defect chalcopyrite ZnGa2Se4 (space group I-4) / GGA-PBEsol / V/N 23.6 Å³ per atom
AlY2As3 (space group P-6m2) / GGA-PBEsol / mean density of states in a window of roughly ±0.2 eV centred on EF 0.204 states/eV per atom
In (space group P6/mmm) / GGA-PBE / mean density of states in a window of roughly ±0.2 eV centred on EF 0.589 states/eV per atom / mean carrier speed at the Fermi energy 12.80 10⁵ m/s
ScIn3O6 (space group R3) / GGA-PBE / formation enthalpy -1.98 eV atom⁻¹
HfSnS3 (space group Pnma), -3% uniaxial strain along [010] / RPBE / computed direct gap Eg,dir 0.886 eV
Y3InN4 (space group I4/mmm) / MACE-MPA-0 (machine-learned potential) / V/N 14.4 Å³ per atom
ordered Mg0.5Hg0.5Se (space group R3m), +1% biaxial strain in the (10-10) plane / HSE06@PBE / computed bandgap 1.09 eV
NbTi2HfSi4 (space group Pmmm) / PET-OMAD-S (machine-learned potential) / lowest Γ-point phonon frequency excluding acoustic modes (imaginary reported as negative) -49.50 1/cm